We ran r2SCAN on arsenic-site germanium (GeAs) in zinc-blende GaAs (F-43m, No. 216) (charge state -1) and found that its on-site force constant of Ge (in any direction) is 12.6 eV/Å².
We ran r2SCAN on HSE06 geometries on the hydrogen-hydrogen pair (H(i)–H(i)) in baddeleyite (ZrO2) (charge -1, spin 1/2, about C1 symmetry, nucleus: H with 2 Zr at 1.92 to 2.07 Å and 2 O at 2.17 Å, part of the defect, 3.63 Å from the atom with the most spin) (remark: this charge is never the stable one) and found that its isotropic ¹H hyperfine coupling a is -1.38 MHz, its axial ¹H hyperfine coupling b (A∥ = a + 2b) is 0.89 MHz and its net spin on the atom (in its Voronoi cell) is 0.003 electrons.
We ran PBEsol + Kubo-Greenwood on randomly distributed P_Si substitutional defects in NiSi2 (Fm-3m, No. 225) (Si-site fraction 9%, overall site fraction 5.8/100, no phonons, direction-averaged) (remark: not checked against measurements) and found that its residual resistivity is 28.1 μΩ cm and its residual resistivity per defect concentration is 4.8 μΩ cm per % of sites.
When Ge migration by the vacancy mechanism in TiSi2 (Fddd) (on Si's site, paired with a vacancy of Si, axes a < b < c) is calculated with RPBE on r2SCAN geometries (remark: not checked against measurements), the solute-vacancy binding energy (positive if they attract) is 0.15 eV.
When the Na + Fe system (two neutral atoms in free space) (unrestricted formalism, lowest electronic state obtained) is calculated with scalar-relativistic r2SCAN, the net number of unpaired spins (0.45 Å apart) is 1, the net number of unpaired spins (0.5 Å apart) is 1, the net number of unpaired spins (0.6 Å apart) is 1, the net number of unpaired spins (0.7 Å apart) is 1, the net number of unpaired spins (0.8 Å apart) is 1 and the net number of unpaired spins (0.9 Å apart) is 1.
We ran r2SCAN+rVV10 on a surface O atom (bonded to Si, and to Al of the adsorbate; 0.4 Å below the adsorbate-free surface's top heavy atom) beside the adsorbed product of the step O-AlCl2* + NH3 → O-AlCl(NH2)* + HCl (earlier: AlCl3 monomer binds at O-H and loses Cl as HCl) on α-cristobalite SiO2(101) slab with single (Q3) silanols at a coverage of 4.9 nm⁻² (adsorption density 0.61 nm⁻²) (remark: the product may have lower forms) and found that its bond length O-Si is 1.59 Å and its bond length O-Al (to the adsorbate) is 1.71 Å.
We ran r2SCAN on the substitutional-interstitial Ni-O pair (Ni on the Cu site) in Cu (Fm-3m, No. 225) (separated by 4.03 Å, 1 host atom adjacent to both, 6 Cu around O, 108-site supercell) and found that its change in the relaxation volume on pairing is -0.2 Å³, its largest displacement of a host atom is 0.19 Å, its Bader charge of Ni is -0.06 e, its shortest Ni-Cu distance is 2.43 Å, its displacement of Ni off the lattice site is 0.05 Å and its Bader charge of O is -1.14 e.
When an O atom (bonded to 4 In; 3.16 Å from the defect) at interstitial H (charge -1; as H on metal; nearest metals In at 1.8 Å, In at 1.9 Å, Ga at 2.8 Å, Ga at 3.2 Å and In at 3.5 Å) in amorphous indium gallium oxide with an atomic In:Ga ratio of 3:1 is calculated with HSE06 on r2SCAN geometries (remark: such values missed their lab check; a learned potential made the glass; usually not the lowest form at this charge), the quadrupole coupling C_Q of ¹⁷O is 3.28 MHz.
When a primary Ge recoil in SiGe (F-43m, No. 216) (4-fold coordinated by Si, 144 atoms in the cell, 0 K, knock-on direction ≈3° from [111] and 68° from an outward bond vector, Si atom 4.1 Å ahead and 2.1 Å off that line) is calculated with r2SCAN molecular dynamics (remark: not checked against measurements), the threshold displacement energy (for any lasting damage) is 12.5 eV and the threshold displacement energy (for a Frenkel pair, not necessarily of the struck atom) is 12.5 eV.
We ran LAK on r2SCAN geometries on an In atom (neighbours O at 2.11, 2.11, 2.14, 2.17 and 2.19 Å; H at 2.40 Å; nearest metal In at 3.16 Å; 2.4 Å from the defect) at interstitial H (charge 0; as H on metal; nearest metals In at 2.4 Å, Zn at 2.7 Å, Zn at 2.8 Å, Zn at 3.0 Å and In at 3.1 Å) in amorphous In-Ga-Zn oxide (In:Ga:Zn = 3:1:2) (remark: a learned potential made the glass; the structure isn't a minimum in HSE06; this form is never the stable one in HSE06) and found that its net s spin on the atom (in its PAW sphere) is -0.007 electrons, its net p spin on the atom (in its PAW sphere) is -0.006 electrons and its net d spin on the atom (in its PAW sphere) is 0.004 electrons.
When Si2H6 on clean NiAl(110) (1.08 intact molecules per nm²) is calculated with r2SCAN+rVV10 (remark: partly dissociated, with a bond stretched by over 18%), the shortest bond from adsorbate Si to surface Ni is 2.28 Å, the shortest bond from adsorbate H to surface Ni is 1.55 Å, the largest change in Si-Si bond length on adsorption is 0.549 Å and the largest change in Si-H bond length on adsorption is 0.223 Å.
When monoclinic Hf0.5Zr0.5O2, space group P21/c, doped with aluminum (6.25% of cation sites) and containing 1.56% compensating oxygen vacancies (epitaxially strained to the (001) plane of the polar phase at +3% biaxial strain, in its own lowest-energy orientation, single Hf15Zr15Al2O63 SQS) is calculated with HSE06 on r2SCAN+rVV10 geometries (remark: not checked against measurements), the calculated band gap (counting any defect levels) is 5.41 eV.
We ran LAK ΔSCF on r2SCAN geometries on a Zn atom (with a share of the trapped electrons; neighbours O at 2.01, 2.01 and 2.06 Å; nearest metal Ga at 2.51 Å; 1.76 Å from the defect) at an O vacancy (charge 0; the missing O was bonded to 1 In, 2 Ga and 1 Zn; nearest metals Ga at 1.7 Å, Zn at 1.8 Å, In at 2.4 Å, Ga at 2.5 Å and Ga at 3.4 Å) in low-density non-crystalline InGaZnO4 (mass density 5.53 g/cm³) (remark: not checked against measurements; a learned potential made the glass) and found that its core-level Zn 2p binding-energy shift (relative to its element's mean in the defect-free film) is -0.18 eV.
We ran transition-state theory on rev-vdW-DF2//r2SCAN+rVV10 on the reaction SiH2CH3* → SiH2* + CH3* (decomposition of an adsorbed fragment; the group's CH3 moves to a surface Si atom that is bonded to its site, and its Si atom bonds to a surface Si atom that is bonded to its site) at neighbouring atoms of two dimers in one row (Si-SiH2CH3 and Si-H) on otherwise adsorbate-free Si(001)-(2×1) (surface cell area 2.36 nm²) (remark: r2SCAN+rVV10 missed its lab check on barriers; a bare dimer is flat rather than buckled in some state) and found that its log10 of the rate constant of crossing the barrier in s⁻¹ (400 °C) is 4.5, its log10 of the rate constant of crossing the barrier in s⁻¹ (600 °C) is 6.1, its log10 of the rate constant of crossing the barrier in s⁻¹ (800 °C) is 7.2 and its log10 of the rate constant of crossing the barrier in s⁻¹ (1000 °C) is 7.9.
When gaseous YCp3 (name: tris(cyclopentadienyl)yttrium) is calculated with binary-encounter-Bethe (BEB) theory on Hartree-Fock orbitals with an ωB97M-V threshold (remark: not checked against measurements; Hartree-Fock's electronic state may differ from DFT's), the electron-impact ionization rate coefficient (Maxwellian electrons, kT = 2 eV) is 2.1e-15 m³/s, the electron-impact ionization rate coefficient (Maxwellian electrons, kT = 3 eV) is 1.2e-14 m³/s, the electron-impact ionization rate coefficient (Maxwellian electrons, kT = 5 eV) is 6.2e-14 m³/s and the electron-impact ionization rate coefficient (Maxwellian electrons, kT = 10 eV) is 2.8e-13 m³/s.
We ran PBE0-D3(BJ) on r2SCAN+rVV10 geometries on one H2O molecule in H-containing amorphous SiOCN (11 at.% H, simulated as Si40O40N18C10H14) (bottleneck in one cell, ring of 8 Si + 1 C + 2 N + 5 O, center 2.09 Å from the closest atom of the pristine glass, closest contact d(H–O) = 1.72 Å) (remark: not checked against measurements; the glass is a bond-switching model; for the intact gas, which may also react with the glass) and found that its barrier to permeation (highest point of the easiest path through the glass, relative to the free gas) is -0.13 eV and its barrier to diffusion (highest point of the easiest path through the glass, relative to the lowest site) is 0.52 eV.
When SiH(NMe2)3 adsorbed on hydroxylated monoclinic HfO2(-111), with 2.3 terminal OH, 2.3 bridging OH and 2.3 H2O per nm² (coverage 0.76 per nm², intact) is calculated with rev-vdW-DF2//r2SCAN+rVV10 (remark: not checked against measurements), the adsorption energy (negative if bound) is -0.79 eV.
When Cl located at the Σ5 (001) twist grain boundary of bcc Mo (one impurity atom per 0.99 nm²) is calculated with RPBE (remark: only its sign in r2SCAN was checked against measurements), the Rice-Wang change in the work of separation per solute atom (negative if embrittling) (solute at its most stable site on either fracture surface) is -4.44 eV.
We ran LDA on Sn-doped polar orthorhombic Hf0.5Zr0.5O2 (Pca2₁) with Sn on 6.25% of cation sites ((001) film, in-plane biaxial strain 0%, a single quasi-random Hf15Zr15Sn2O64 configuration) (remark: not checked against measurements) and found that its mean static permittivity (at fixed strain) is 22.5, its static permittivity normal to the film (at fixed strain) is 23.4, its mean optical permittivity is 5.32, its static permittivity along the long axis a (at fixed strain) is 19.8, its static permittivity along b (at fixed strain) is 24.5 and its static permittivity along the polar axis c (at fixed strain) is 23.4.
We ran r2SCAN on PBEsol geometries on randomly placed Al atoms on Re sites in Al6Re (Cmcm) (6.1 per 100 lattice sites, or 43% of the Re sites) (remark: the perfect host distorts too) and found that its rough share of the projected density of states at the Fermi level (on Al) is 60 % and its rough share of the projected density of states at the Fermi level (on Re) is 40 %.
When an O atom (bonded to 4 Zn; 3.22 Å from the defect) at interstitial H (charge +1; as a hydroxyl; nearest metals Zn at 2.2 Å, Zn at 2.5 Å, Zn at 2.5 Å, In at 2.7 Å and Zn at 3.1 Å) in amorphous InGaZnO_x (In/Ga/Zn molar ratio 1/1/2) is calculated with LAK on r2SCAN geometries (remark: such values missed their lab check; a learned potential made the glass), the quadrupole coupling C_Q of ¹⁷O is -2.29 MHz.
We ran HSE06-D3//r2SCAN+rVV10 on AlBr3 adsorbed on the hydroxylated α-Al2O3 (0001) surface (15.3 bridging OH nm⁻²) (0.73 intact molecules per nm²) (remark: not checked against measurements; counts from the monomer, though the vapour can be largely dimers) and found that its adsorption energy (negative if bound) is -3.26 eV.
When NH3 adsorbed on AlN(0001), with NH2 on three in four of the top Al atoms and NH3 on the rest (1.00 intact molecules per nm²) is calculated with r2SCAN+rVV10 (remark: not checked against measurements; the slab has an unscreened polarization field), the adsorption energy (negative if bound) is -0.26 eV.
When the gas-phase dissociative ionization e⁻ + HfH(iPr)3 → HfH(iPr)2 + iPr⁺ + 2 e⁻ is calculated with r2SCAN-D4//ωB97X-D3(BJ) (remark: not checked against measurements), the thermochemical threshold energy at 0 K is 10.37 eV.